{"formula": "Zn9Ir2Ru", "sg": "P6_3/mmc", "xc": "DFT (r2SCAN)", "incompressibility [GPa]": 161}